Compound; System; Method; Remark; Result
reaction [TaO(OH)4(H2O)]⁻ + C2H4O2 ⇌ [Ta(C2H3O2)(OH)5]⁻ + H2O in aqueous solution; ligand, in any protonation state: acetate; r²SCAN-D4/SMD//B3LYP-D4 with no outer waters; not checked against measurements, and ωB97M-V/SMD's mean absolute error on binding constants is 8.1 log units; log K value for the reaction at 25 °C 4.9
ligand exchange between [Ge(OH)6]²⁻ and HF in water (yielding [GeF(OH)5]²⁻ + H2O); -; ωB97M-V/SMD//B3LYP-D4 with no outer waters; not checked against measurements, and ωB97M-V/SMD's mean absolute error on binding constants is 8.1 log units; "log K value for the reaction at 25 °C 11.5; standard-state reaction Gibbs free energy (25 °C) -65.7 kJ mol⁻¹"
formation of [TiO(C2H5NO2)(H2O)4]²⁺ from [TiO(H2O)5]²⁺ and C2H5NO2 in aqueous solution with release of H2O; ligand, in any protonation state: glycinate; ωB97M-V/SMD//B3LYP-D4 with 12 explicit outer waters; not checked against measurements, and ωB97M-V/SMD's mean absolute error on binding constants is 1.8 log units; "log K value for the reaction at 25 °C 2.5; standard-state reaction Gibbs free energy (25 °C) -14.1 kJ mol⁻¹"
complexation reaction [NbO(OH)3(H2O)2] + NH3 ⇌ [NbO(NH3)(OH)3(H2O)] + H2O in aqueous medium; -; ωB97M-V/C-PCM//B3LYP-D4 with no outer waters; not checked against measurements, and ωB97M-V/SMD's mean absolute error on binding constants is 8.1 log units; log K value for the reaction at 25 °C 3.3
Ge(OH)4 + C6H8O7 = Ge(C6H6O7)(OH)2(H2O)2 (aqueous); ligand, in any protonation state: citrate; PBE0-D3(BJ)/SMD//B3LYP-D4 with 12 explicit outer waters; not checked against measurements, and ωB97M-V/SMD's mean absolute error on binding constants is 1.8 log units; log K value for the reaction at 25 °C 0.8
[WO4]2- + C2H2O4 = [WO2(C2O4)(OH)2]2- (aqueous); ligand, in any protonation state: oxalate; r²SCAN-D4/SMD//B3LYP-D4 with 12 explicit outer waters; not checked against measurements, and ωB97M-V/SMD's mean absolute error on binding constants is 1.8 log units; log K value for the reaction at 25 °C 10.7
aqueous equilibrium [MoOF2(OH)2]⁻ + HF ⇌ [MoOF3(OH)(H2O)]⁻; -; ωB97M-V/SMD//B3LYP-D4 with 12 explicit outer waters; not checked against measurements, and ωB97M-V/SMD's mean absolute error on binding constants is 1.8 log units; "log K value for the reaction at 25 °C 5.0; standard-state reaction Gibbs free energy (25 °C) -28.4 kJ mol⁻¹"
complexation reaction [Zr(OH)4(H2O)2] + CH2O2 ⇌ [Zr(CHO2)(OH)3(H2O)2] + H2O in aqueous medium; ligand, in any protonation state: formate; DLPNO-CCSD(T)/CBS//B3LYP-D4 plus ωB97M-V/SMD solvation with no outer waters; not checked against measurements, and ωB97M-V/SMD's mean absolute error on binding constants is 8.1 log units; log K value for the reaction at 25 °C 5.7